DFT results

We ran r²SCAN on the (001) surface of Bi2O2Te (I4/mmm) and found that its surface energy σ is 0.44 J/m^2.
When the barium oxide Ba4O3 (Pm-3m) is calculated with optB86b-vdW, the formation enthalpy is -2.30 eV atom⁻¹.
When the sodium thallium sulfide NaTlS2 (Pna2_1) is calculated with r2SCAN+rVV10, the total magnetic moment per atom is 0.00 μB/atom.
We ran r2SCAN+rVV10 on the yttrium gold oxide Y3AuO (Pnma) and found that its density ρ is 7.60 g/cm³, its energy relative to competing phases is -6 meV per atom, its cohesive energy is 5.67 eV atom⁻¹ and its Fermi-level density of states is 0.12 per eV per atom.
When LaGaTeO6 (P-31c) is calculated with Boltzmann equation in r2SCAN, the off-diagonal fraction κOD/κL at room temperature (BTE, r2SCAN) is 5.07 %, the r2SCAN Boltzmann-transport lattice thermal conductivity anisotropy (highest/lowest direction) at room temperature is 1.27, the worst-direction phonon thermal conductivity kph at room temperature (Boltzmann transport, r2SCAN) is 5.92 W/(m·K), the mode-averaged phonon linewidth normalized by frequency at room temperature with the r2SCAN meta-GGA is 1.5 % and the average lattice thermal conductivity at room temperature (r2SCAN) is 6.98 W/(m·K).
When Be2SnSiAs4 (I-4) is calculated with Boltzmann equation in r2SCAN, the off-diagonal fraction κOD/κL at room temperature (BTE, r2SCAN) is 0.12 %, the κph anisotropy (most conductive over least conductive direction) at room temperature in r2SCAN is 1.22, the r2SCAN phonon thermal conductivity κph in the direction of poorest heat conduction at room temperature is 30.19 W/(m·K), the mode-averaged phonon linewidth normalized by frequency at room temperature with the r2SCAN meta-GGA is 0.3 % and the κl,avg (300 K, phonon BTE, r2SCAN) is 34.70 W/(m·K).
When the (0001) facet of intermetallic MgZr5In3 (P6_3/mcm) is calculated with r²SCAN, the work function is 3.42 eV.
We ran r²SCAN on 1T-TiSe2 and found that its signed spin polarisation of the current (majority +, minority −) is 0.00 %, its lowest Drude plasma frequency in any crystal direction is 1.13 eV, its intraband plasma frequency maximised over crystal directions is 2.33 eV, its product of bulk resistivity and electron mean free path is 51.6 10⁻¹⁶ Ω m², its ρλ figure of merit along the optimum axis is 40.4 10⁻¹⁶ Ω m² and its product of bulk resistivity and mean free path along the least favourable axis is 115.4 10⁻¹⁶ Ω m².